| formula | space group | case | functional | remark | result |
|---|---|---|---|---|---|
| Ag | Fm$\bar{3}$m | substitutional Rh dopant (RhAg) | RPBE + defect scattering theory | - | Δρ$_{0}$/c in the dilute limit 2.78 μΩ cm per at.% |
| Pt2Al3 | P-3m1 | off-center C on Al's site, the 1a Al site | LAK + defect scattering theory | not checked against measurements | average residual resistivity per at.% over crystal directions, dilute limit 14.1 μΩ cm per at.% |
| Al3Sc | Pm-3m | Hf on Sc's site | RPBE + defect scattering theory | not checked against measurements | Δρ$_{0}$/c in the dilute limit 1.28 μΩ cm per at.% |
| NiAl | Pm$\bar{3}$m | Ni-site Fe (FeNi) | r2SCAN + defect scattering theory | not checked against measurements; it's magnetic in only some functionals | Δρ$_{0}$/c in the dilute limit 3.49 μΩ cm per at.% |
| Al$_{3}$Ti | I4/mmm | off-center F_Ti, D0_22 structure | RPBE + defect scattering theory | not checked against measurements | average residual resistivity per at.% over crystal directions, dilute limit 43.1 μΩ cm per at.% |
| CoSi$_{2}$ | Fm$\bar{3}$m | B interstitial (B$_{\mathrm{i}}$) | RPBE + defect scattering theory | not checked against measurements | Δρ$_{0}$/c in the dilute limit 8.43 μΩ cm per at.% |
| Ni$_{2}$Al$_{3}$ | P$\bar{3}$m1 | Al-site Mg (MgAl), 1a sublattice of Al | RPBE + defect scattering theory | not checked against measurements | average residual resistivity per at.% over crystal directions, dilute limit 1.78 μΩ cm per at.% |
| Ir | Fm$\bar{3}$m | substitutional Br dopant (BrIr) | LAK + defect scattering theory | - | Δρ$_{0}$/c in the dilute limit 5.48 μΩ cm per at.% |